[optB86b-vdW on r2SCAN geometries] Mo₃Al [Pm3̄n, No. 223], vacancy-mediated beryllium diffusion, from substitutional Be on the Mo sublattice plus an Mo vacancy, the most stable pair having Be on an Al site (remark: not checked against measurements; an upper bound; activation energies built on it missed their lab check): activation energy for migration in three dimensions = 2.68 eV, energy of the highest solute–vacancy exchange transition state above the lowest-energy solute–vacancy pair = 2.06 eV
[harmonic transition-state theory on RPBE//rev-vdW-DF2] the reaction CH3CH(CH3)OH* → CH3C(CH3)OH* + H* on Rh(111) precovered with 1.3 hfac per nm², 1.57 nm² cell, hfac: hexafluoroacetylacetonate (remark: any barrier to entering the layer is left out; may be too fast, as any rise to the separated fragments isn't counted): log10 of the reactive sticking coefficient at 300 °C, neglecting site blocking by the layer = -12.8
[PBEsol ΔSCF on r2SCAN+rVV10 geometries] pristine wurtzite ZnO(101̄0), surface Zn atom (bonded to 3 O, and to O of the adsorbate; level with the adsorbate-free surface's top heavy atom) beside the adsorbed product of the step MeOH → OMe* + H* (MeOH dissociates at a bond to H), coverage = 0.75/nm2 (remark: the product may have lower forms): ΔBE(Zn 2p3/2) vs. the substrate peak = 0.57 eV
[rev-vdW-DF2] surface reaction cyclo[C(CH₂CH₃)(SiI₂)CHCHCHCH](ads) → EtCp(ads) + SiI₂(ads) on CoSi₂(110) with mixed Co/Si termination (remark: this method missed its lab check): activation barrier relative to the adsorbed reactant = 0.78 eV
[HSE06 at r2SCAN's lattice] zincblende gallium monoarsenide, nitrogen–silicon defect pair (NAs–SiGa), charge -1, Cs symmetry, local vibrational mode: the highest of 5, shared by the defect's Si and N: harmonic vibrational frequency (64-site supercell, single k-point) = 827 cm⁻¹
[r²SCAN] excess La atom dissolved in porous OSG (SiCOH) at two methyl groups per three Si, q = +2, ensemble mean over amorphous models, lowest-energy site in each (remark: this method missed its lab check; the glass is a bond-switching model): distance from La to its nearest neighbor = 2.55 Å
[spin-polarized r2SCAN+rVV10 on geometries relaxed without spin] ferroelectric o-phase (Pca21) Hf₀.₅Zr₀.₅O₂ (001) layer between two grounded Ta-terminated TaN (111) contacts, 8 cation planes thick, ordered alloy, rock-salt TaN strained to fit the film, abrupt single-domain model, polarization counted from cubic fluorite, with 1/2 O removed and 1/2 F added for each outermost cation at its top interface, polarized away from the top interface (remark: not checked against measurements; an electrode reconstructed in the reference capacitor; includes any change in the interface's reconstruction): energy change from the stoichiometric interface (relative to O2 and F2 at 0 K, uncorrected) = 0.83 eV per O replaced
[r²SCAN] cubic SrTiO₃ (Pm-3m) doped with F on 4.17% of the O sites (2.1×10²¹ cm⁻³), periodic dopants in charge state q = 0, undoped lattice parameters from r2SCAN, w/o SOC (remark: not checked against measurements; forms that distort the whole host were lower): shift on doping of the fourth-lowest level into which the valence band edge splits = 0.006 eV, spectral weight of the fourth-lowest level into which the valence band edge splits = 33 %